{"formula": "La3Zn2Ge4", "sg": "C2/m, no. 12", "xc": "r2SCAN", "per-atom electron population of the occupied Ge(4s) states": 1.4, "occupied Ge 4s band centre relative to E_F [eV]": -8.65, "per-atom electron population of the occupied Ge(4p) states": 3.1, "occupied Ge 4p band centre relative to E_F [eV]": -2.63}